MnFe5 (P-3m1), under biaxial strain of -0.75% in the (0001) plane
functional: LDA
density of electronic states g(E) within roughly 0.2 eV on either side of the Fermi level: 1.266 states/eV per atom
spin polarization near E_F: 46.08 %
maximum local spin moment: 2.015 Bohr magnetons

Ga2Al3As3Sb2 (R3m)
functional: MACE-MPA-0 (machine-learned potential)
E_form: -0.30 eV atom⁻¹